{"compound": "MgCa₂O₃", "space_group": "Immm", "system": "(001) face, slab thickness = 9.8 Å", "method": "r2SCAN+D4", "ionization energy [eV]": 3.44}
{"compound": "corundum-type titanium(III) oxide", "system": "(112̄0) face, slab thickness = 7.6 Å", "method": "r2SCAN+D3(BJ)", "ionization energy [eV]": 3.92}
{"compound": "ZnBeS₂", "space_group": "Cm", "system": "(112̄0) face, slab thickness = 5.4 Å", "method": "HSEsol", "ionization energy [eV]": 6.96}
{"compound": "magnesium acetylide", "space_group": "P4₂/mnm", "system": "(100) face, slab thickness = 7.8 Å", "method": "HISS", "ionization energy [eV]": 7.66}
{"compound": "AlGa₄PSb₄", "space_group": "Imm2", "system": "(100) face, slab thickness = 4.2 Å", "method": "HSE06", "ionization energy [eV]": 5.15}
{"compound": "Mg₃S₂Se", "space_group": "Cc", "system": "(010) face, slab thickness = 6.1 Å", "method": "r²SCAN", "ionization energy [eV]": 6.16}
{"compound": "Zr₂Hf₃Se₁₀", "system": "neutral Hf on the Zr site in a sheet, 30-atom simulation cell", "method": "HSEsol", "ionization energy [eV]": 6.04}
{"compound": "Re₂S₃Se", "space_group": "P1̄", "system": "2D sheet, 2-layer slab", "method": "LDA", "ionization energy [eV]": 5.93}